First-principles data

| Compound | Symmetry | System | Method | Result |
|---|---|---|---|---|
| MnSn | P6/mmm | (10-10) surface, 16.9 Å film | HISS | density of states within about 0.2 eV of the Fermi level 0.303 states/eV per atom; spin polarisation near the Fermi level -15.36 %; largest spin moment on one atom 4.309 μB |
| NaO | Cmce | (110) surface, 10.7 Å film | HSE06 hybrid DFT | ionization potential 4.2 eV |